Computed values

MACE-MPA-0 (machine-learned potential) predicts that monoclinic InGa2BSb4 [Pm] has a volume per atom of 28.3 Å3/atom.